formula  symmetry  theory  volume per atom [Å^3/atom]
SrTaCl7  P2_1/m, no. 11  PBEsol  25